Crystal, Case, Theory, Shortest O(adsorbate)-Ir(surface) bond length [angstrom], Minimum H···O distance of the O–H···O hydrogen bonds donated by the adsorbate [angstrom], Largest change in d(C–O) from the free to the adsorbed molecule [angstrom], Largest change in d(O–H) from the free to the adsorbed molecule [angstrom], Largest change in d(C–H) from the free to the adsorbed molecule [angstrom]
"HCOOH on O-precovered Ir(111) (quarter monolayer, fcc hollows, 2×2 periodicity)", "coverage 0.98 × 10¹⁴ cm⁻², molecular state", r²SCAN+rVV10, 2.14, 1.54, -0.054, 0.043, -0.004